SiCl3F adsorbed on Ni-terminated δ-Ni2Si(100) (axes b < a < c); rev-vdW-DF2; change in zero-point energy upon adsorption: 0.02 eV; net Bader charge of the adsorbate: -0.01 e; Δφ on adsorption at 1.05 nm² per adsorbate: -0.52 eV; ω_max of the adsorbate (harmonic): 897 1/cm
an O vacancy near the interface of amorphous SiO2 on amorphous InGaZnO4, 1.3 Å into the amorphous InGaZnO4 from interface 1, total charge 0, reaction: the O vacancy + H2 → 2 H on its cations; RPBE + transition-state theory with a kT/h prefactor (remark: one path at one site in one model; not checked against measurements); log10(kf/s⁻¹) with zero-point energy correction at 125 °C: 5.9; log10(kf/s⁻¹) with zero-point energy correction at 400 °C: 9.0; base-10 logarithm of the reverse rate constant (s⁻¹) including zero-point energy at 125 °C: 6.9; base-10 logarithm of the reverse rate constant (s⁻¹) including zero-point energy at 400 °C: 9.6
non-crystalline InGaZnO₄, O atom (bonded to 1 In, 1 Ga and 2 Zn; 2.98 Å from the defect) at an O vacancy holding one H (charge +1; as H on metal; the missing O was bonded to 2 Ga and 1 Zn; nearest metals Ga at 1.8 Å, Zn at 2.0 Å, Ga at 2.8 Å, In at 2.9 Å and In at 3.4 Å); r2SCAN (remark: not checked against measurements; a learned potential made the glass; includes a lasting rearrangement of the glass; without the cell's charged background, about 0.2 eV higher per unit of positive charge; with the core hole its sign may differ); initial-state oxygen 1s core-electron binding energy minus its mean value in the film without defects: 0.57 eV; initial-state O 1s core-level binding energy shift relative to the same atom in the defect-free structure: 0.12 eV
Bi-substituted polar orthorhombic ZrO₂ with Bi on 12.5% of cation sites and 3.12% of the O sites vacant to compensate it, stress-free, one quasi-random Zr28Bi4O62 cell, single domain, axis 1 the long one and 3 along the polarization as counted from fluorite; r2SCAN (remark: not checked against measurements; uncertain, as one strain is very soft); piezoelectric modulus d33: -2.8 pm/V; piezoelectric modulus d31: -5.8 pm/V; piezoelectric modulus d32: -4.1 pm/V; piezoelectric modulus d15: -11.2 pm/V; piezoelectric modulus d24: 9.4 pm/V
Si-H bond oxidation by aqueous HO₂⁻ (SiGe cluster model Si(GeH₃)(SiH₃)(OH)-H), 3 further explicit waters, etchant at 1 mol/L, multistep oxidation; r2SCAN-D4/SMD//B3LYP-D4 (remark: this method missed its lab check); Gibbs free energy of association of the separated reactants into the reactant complex at 25 °C: -17.9 kJ/mol; first transition-state free energy referenced to the reactants at infinite separation (silicon–oxygen bond formation, 25 °C): 16.0 kJ/mol; ΔG of the adduct intermediate with respect to the separate reactants at 25 °C: -10.1 kJ/mol; Gibbs free energy of TS2 (H–O formation, Si–H and O–O cleavage, H transfer) relative to the separated reactants at 25 °C: 5.6 kJ/mol; Gibbs energy ΔG of the post-reactive complex relative to the reactants at infinite separation (25 °C): -447.7 kJ/mol
C₂H₄ adsorbate on the (101) surface of α-cristobalite SiO₂ with a single silanol coverage of 4.9 per nm², coverage 0.61 per nm², intact; ωB97M-V//r2SCAN+rVV10 (remark: the same calculation in r2SCAN+rVV10 missed its lab check); adsorption energy (negative if bound): -0.34 eV
ScAl7N8 in Cm, B on N's site, an ordered alloy, on the 2a site with 4 Al neighbours at a mean 1.94 Å, with the pure elements as reservoirs; HSE06 (remark: not checked against measurements); formation energy with the Fermi level at midgap: 6.48 eV; stable charge state q at midgap EF: -1 e; ΔEf(q = +4) with the Fermi energy at the VBM: -0.57 eV; ΔEf(q = +1) with the Fermi energy at the VBM: 4.50 eV; ΔEf(q = 0) with the Fermi energy at the VBM: 6.49 eV; ΔEf(q = -1) with the Fermi energy at the VBM: 9.17 eV
threefold-coordinated Si with two O and one Si neighbours and an unpaired dangling bond, near the SiO₂/Si(110) interface, 1.4 Å into the amorphous SiO2 from interface 1, total charge 0, reaction: Si-H → H in one of that atom's back bonds; RPBE (remark: one path at one site in one model; the bonds that change differ from those named; a lower spin state wasn't relaxed; the same calculation in HSE06 missed its lab check); activation barrier in the forward direction: 2.50 eV; reverse barrier: 0.88 eV
monoclinic ZrO₂, W interstitial (Wᵢ); r2SCAN with HSE06 band edges (remark: a lower state may be missing; an unsure finite-size correction); ZPL energy for electron capture by the +4 charge state: 2.83 eV; dFC (electron capture, initial charge state +4): 1.12 eV; average phonon energy for electron capture in charge state +4: 66 meV; classical CC-diagram barrier to nonradiative electron trapping by a defect of charge +4: 0.65 eV; free-to-bound emission linewidth at room temperature (electron capture in charge state +4): 0.69 eV
a-HfO₂ (6.7 OH/nm²), reaction O-H* + Hf(NMe2)4 → O-Hf(NMe2)3* + HNMe2 (Hf(NMe2)4 = tetrakis(dimethylamido)hafnium) at a full inhibitor layer of ethanethiol (bound by EtSH + OH* → C2H5S* + H2O; 3.3 per nm²), 1.19 nm² cell, gas at 10 Pa; transition-state theory on rev-vdW-DF2//r2SCAN+rVV10 (remark: not checked against measurements; from a constrained structure, not a true saddle; one patch of a glass that a learned potential made; with estimated vibrations); Arrhenius activation energy of the surface reaction starting from the adsorbed state at 250 °C: 1.10 eV; log10(k/s⁻¹) from the adsorbed state at 250 °C: 4.9; lg(k_rev/s⁻¹), T = 250 °C: 6.3; log10 of the fraction of impinging molecules that react at 250 °C: -15.2
gas-phase ion-pair formation e⁻ + TaCl3(OEt) → TaCl3⁻ + OEt⁺ (rearranged) + e⁻; PBE0-D3(BJ)//ωB97X-D3(BJ) (remark: not checked against measurements; a ground state's spin is unsure); thermochemical onset at 0 K: 9.43 eV
thin melt-and-quench TaN overlayer on the (110) surface of CsCl-type RhAl, layer of 44 atoms per nm², mean of 2 samples, 100 Å² surface cell; r2SCAN (remark: not checked against measurements; a learned potential made the layer; a wider cell would probably scatter more); fraction of reflected electrons with conserved in-plane wavevector: 0.62; interband reflection probability of electrons: 0.24
the aqueous equilibrium [WOF4(H2O)] + HF ⇌ [WF5(OH)] + H2O; r2SCAN-D4/SMD//B3LYP-D4 with no outer waters (remark: not checked against measurements, and ωB97M-V/SMD's mean absolute error on binding constants is 8.1 log units); log_10 K (25 °C): -6.7
isolated system of one neutral argon atom and one neutral gallium atom, lowest electronic state found, classical scattering by the repulsive part of the potential, by centre-of-mass energy; scalar-relativistic MP2 (remark: not checked against measurements); momentum transfer cross-section σmt at a collision energy of 100 eV: 3.58 Å²; momentum transfer cross-section σmt at a collision energy of 300 eV: 2.03 Å²; momentum transfer cross-section σmt at a collision energy of 1000 eV: 1.03 Å²
SiO2 on the polar faces of 4H-SiC, Si atom (bonded to 1 O at 1.62 Å and 3 C at 1.89 to 1.90 Å; 0.7 Å into the 4H-SiC from the interface at the Si face (0001) of 4H-SiC) in a stack; HSE06 (remark: one small model of the interface); q_IAO(Si) in the ground state: 1.29 e
the gas-phase dissociative electron attachment e⁻ + Rh(hfac)(C2H4)2 → Rh(hfac)(C2H4)⁻ + C2H4, hfac: hexafluoroacetylacetonato; PBE0-D3(BJ)//ωB97X-D3(BJ) (remark: not checked against measurements); thermochemical onset at 0 K: -0.07 eV
aqueous conversion of [Fe(C6H4O2)(H2O)4] (octahedral, quintet, ligand bound by 2 phenolic O) to [Fe(C6H5O2)(OH)(H2O)2] (trigonal bipyramidal, quintet, ligand bound by 1 phenolic O and 1 phenolic OH, protonated at coordinated phenolic O), balanced by liquid water; ligand, in any protonation state: catecholate; r2SCAN-D4/SMD//B3LYP-D4 with no outer waters (remark: not checked against measurements); standard Gibbs energy difference (products − reactants) at 25 °C: 10.9 kJ/mol
RbIn4 in I4/mmm, r2SCAN structure; r2SCAN with spin–orbit coupling + Boltzmann transport with a constant relaxation time (remark: the same calculation in r2SCAN missed its lab check on Hall coefficients for a constant mean free path; a component's sign depends on the scattering that is assumed; so anisotropic that a polycrystal's value can lie far from the mean); low-field ordinary Hall constant at 295 K for a field applied along the a direction (positive if hole-like): 1.62 ×10⁻¹⁰ m³/C; ordinary Hall resistivity per unit field ρH/B at 295 K for weak B along c (negative for electron-like conduction): 1.69 ×10⁻¹⁰ m³/C; ordinary Hall coefficient R0 in the weak-field limit at 295 K, averaged over directions (negative for electron-like carriers): 1.65 ×10⁻¹⁰ m³/C
P substituting for Al at the coincidence interface of NiAl(110) with Si-terminated 3C-SiC(111), substituting on the most compressed Al site, one solute atom per 1.16 nm², matched at 10:14 surface cells, rotated by 10.9°, SiC strained by 1.4% and -0.6%; r2SCAN (remark: not checked against measurements; an idealized interface, with no sites tried inside the SiC); impurity segregation energy with respect to a substitutional lattice site in bulk NiAl (negative if bound): -0.23 eV
AlN (wurtzite), Ca content 8.33% and Ti content 8.33% of cation sites, (0001) film at +3% biaxial strain, one quasi-random Al40Ca4Ti4N48 cell, single domain; r2SCAN+rVV10 (remark: not checked against measurements); stiffness matrix element C11: 298 GPa; stiffness matrix element C12: 108 GPa; stiffness matrix element C13: 112 GPa; stiffness matrix element C33: 220 GPa; stiffness matrix element C44: 116 GPa
interstitial N₂ molecule in amorphous In-Ga-Zn oxide (In:Ga:Zn = 5:1:3), charge 0, as an N2 molecule, with N bonded to no metal, and N bonded to Zn at 2.48 Å; r2SCAN (remark: a learned potential made the glass); d(N–N): 1.094 Å; largest harmonic vibrational wavenumber with only the defect atoms free to move: 2383 1/cm; average Bader charge of those N atoms: -0.04 e
the reaction CH3NH* → CH2NH* + H* on Mo(321); rev-vdW-DF2 (remark: not checked against measurements); ΔE of reaction with adsorbates at infinite separation: -0.23 eV
an adlayer of SiH3 on Ru(0001), 1.02 nm² cell; optB88-vdW//rev-vdW-DF2; E_form per adsorbate (mean, 1.0 nm⁻², reference states SiH₄(g), H₂(g)): -2.37 eV; E_form per adsorbate (mean, 5.9 nm⁻², reference states SiH₄(g), H₂(g)): -2.09 eV; E_form per adsorbate (mean, 6.9 nm⁻², reference states SiH₄(g), H₂(g)): -1.85 eV
La+Mo co-substituted HfO₂ with the tetragonal P42/nmc structure (cation-site fractions: 6.25% La, 3.12% Mo), stress-free, one quasi-random Hf29La2MoO64 cell; LDA (remark: not checked against measurements; the tetragonal cell is distorted, and is tetragonal only on average); shortest axis of the pseudocubic unit cell: 5.065 Å; intermediate edge length of the pseudocubic cell: 5.085 Å; length of the longest pseudocubic cell edge: 5.089 Å